DFT-HSE06 predicts that barium magnesium selenide (BaMgSe2) [Pmmn] has a formation energy of -1.82 eV/atom.
DFT-PBEsol predicts that rubidium scandium oxide (RbScO2) [P63/mmc] (remark: without LO-TO splitting) has a top zone-centre optical mode of 584 1/cm.